Computed values

La2Zn2Ga in C2/m by r2SCAN meta-GGA → absorption of a small sphere in water (400 to 700 nm) 17 μm²/μm³, absorption of a small sphere in water (700 to 1350 nm) 5.0 μm²/μm³